crystal	symmetry	case	method	remark	result
MnAl5	P21/m	-	r2SCAN meta-GGA	-	unit-cell edge length a 3.137 Å; unit cell dimension b 8.333 Å; cell parameter along the c axis 6.953 Å
Cu$_2$Ta	P6/mmm	Ta-site Zr, 1 in 12	r2SCAN meta-GGA	-	average DOS within approximately ±0.4 eV of the Fermi level 0.294 states/eV per atom
ZnMg$_3$Ca	P2$_1$/m	(001) face, 7.8 Å film	vdW-DF-cx	doubtful	average DOS within approximately ±0.2 eV of the Fermi level 0.546 states/eV per atom
V11Ru	C2/m	-	r2SCAN meta-GGA	-	average DOS within approximately ±0.4 eV of the Fermi level 1.296 states/eV per atom
rock-salt InP	Fm-3m	P-site Te, 1 in 27	GAM	-	energy of substitution -0.57 eV
Al$_3$ZnSr$_2$	Cm	-	DFT (PBEsol)	-	θ$_D$ from the mean sound velocity 342.0 K
In7As6Sb	P1	Sn substituting for As (site 5 of 6), 1 in 12	DFT (PBEsol)	-	energy of substitution 1.12 eV
CoNi5S8	F-43m	Se substituting for S (next to 4 Ni), 6.25% Se	r²SCAN+rVV10	-	average DOS within approximately ±0.4 eV of the Fermi level 0.534 states/eV per atom
CuNO$_3$	R-3c	-	MS1	-	onset energy of strong light absorption (abs. coeff. 10/μm) 0.805 eV; reflectance at 589 nm 54.54 %; refractive index at 589 nm 1.295; 589 nm extinction coefficient 2.476; refractive index at 193 nm 1.471; 193 nm extinction coefficient 0.782
MnHgF$_6$	C2/m	-	r²SCAN+D3(BJ)	-	maximum atom-resolved spin moment 2.787 Bohr magnetons
TiZr$_2$HfS$_8$	P2	-	TPSS	-	theoretical minimum vertical band gap 0.870 eV
BiLaO$_2$Se	P2$_1$/m	(010) face, 8.1 Å film	DFT-LDA	doubtful: it includes the strain energy of another functional's geometry	E$_{surf}$ 0.70 J m-2
SrLa4Ag5	P4/mmm	(110) surface, 5.3 Å film	AM05	-	average DOS within approximately ±0.2 eV of the Fermi level 1.346 states/eV per atom
Zn$_2$Ca$_3$Sr$_2$	C2/m	-	DFT (PBEsol)	-	lowest zone-centre optic mode frequency (negative when imaginary) 52.97 cm⁻¹
Al$_2$Nb$_3$	P4/mbm	(100) face, 17.4 Å film	r2SCAN meta-GGA	-	E$_{surf}$ 2.63 J m-2
AgSr$_4$	Fdd2	-	r2SCAN meta-GGA	doubtful: it includes the strain energy of another functional's geometry	heat of formation -0.08 eV per atom